First-principles data

- Ag₂RbPS₄ in I4̄2m: SOGGA bulk modulus 47 GPa
- Cs₂MoOBr₅ in I4mm: CHGNet 0.3.0 (machine-learned potential) (remark: without LO-TO splitting) top optical phonon 802 cm-1